First-principles data

## rhombohedral SrAsFeSnO6 [R3, No. 146]
PET-OMat-S (machine-learned potential) results
G_Hill: 42.36 GPa
Young's modulus (Voigt–Reuss–Hill average): 107.6 GPa
second-order elastic constant C11: 153.3 GPa
second-order elastic constant C12: 72.67 GPa
second-order elastic constant C13: 31.72 GPa
second-order elastic constant C33: 132.7 GPa

## GaAl3N4 [Cm], +1% biaxial strain in the (001) plane
PBEsol results
hole effective mass (harmonic mean over directions): 0.674 mₑ
energy difference ΔE with respect to the unstrained lattice: 2.421 meV/atom
avg. in-plane stress (+ = tension): 3.703 GPa

## trigonal SrGeCO [P3m1, No. 156]
LAK results
calculated VBM–CBM gap: 1.4 eV

## tetragonal LaYN2 [P4/mmm, No. 123]
HSE06 results
calculated VBM–CBM gap: 0.5 eV